Simulation summary

r2SCAN+rVV10 predicts that alpha-Tl2Te2O5 has an electron band mass of 0.65 mₑ. r2SCAN+rVV10 predicts that RbZnCl3 (Cmc21) has an electron band mass of 0.43 mₑ. r2SCAN+rVV10 gives C19H13BF2N2O2 (Cc) an electron band mass of 5.00 mₑ. DFT (r2SCAN) predicts that KPr(SeO4)2 (P21/c) has an electron band mass of 0.67 mₑ.